Computed values

r2SCAN predicts that Nb2Be3Si (R-3m) has a volume of 12.0 Å³/atom.
r2SCAN predicts that K2Hg2Sb2Te5Se (Pmn21) has an energy of formation of -0.50 eV/atom.
r2SCAN gives the V2C (201) surface (Pnma) a surface energy of 3.16 J/m2.
r2SCAN gives Sn3Te4 (R-3m) a root-mean-square Fermi velocity of 5.35 10⁵ m/s, a plasma frequency along a of 3.28 eV, a plasma frequency along b of 3.28 eV and a plasma frequency along c of 4.01 eV.
r2SCAN predicts that MgZn2O3 (P3m1) (temperature: 300) has a lattice thermal conductivity in its best direction at 300 K by the Boltzmann equation in r2SCAN of 37.41 W/(m K), a mean lattice thermal conductivity with one isotope of each element at 300 K by the Boltzmann equation in r2SCAN of 33.30 W/(m K), a share of the heat-carrying phonons' scattering that is by four-phonon collisions at 300 K by the Boltzmann equation in r2SCAN of 8.0 %, a free path beyond which half of the heat is carried at 300 K by the Boltzmann equation in r2SCAN of 67.3 nm, a lattice thermal conductivity along a at 300 K by the Boltzmann equation in r2SCAN of 37.41 W/(m K) and a lattice thermal conductivity along b at 300 K by the Boltzmann equation in r2SCAN of 37.41 W/(m K).
PBEsol gives the ScZr3N3 (001) surface (Cm) a surface energy of 2.20 J/m2.
r²SCAN+U predicts that MnTi2O6 (P42/mnm) has a shear modulus of 121 GPa and a Young's modulus of 310 GPa.
r2SCAN gives the CsVW2N6 (100) surface (I41/a) a surface energy of 0.66 J/m2.
r²SCAN+rVV10 predicts that the Ag2HgSiSe3S (11-1) surface (Cm) (remark: perhaps lowered by a distortion) has a surface energy of 0.41 J/m2.
r²SCAN+rVV10 predicts that InSe (Pnnm) has a bulk modulus of 32 GPa. In the lab, InSe (γ, R3m) shows a bulk modulus of 24 GPa (single crystal, single-crystal XRD).
r2SCAN predicts that the (011) surface of Sr2CdIrO6 (P21/c) (remark: may be polar) has a surface energy of 1.26 J/m2.
r²SCAN+U gives Lu7BiMo4O24 (P1) a bulk modulus of 163 GPa.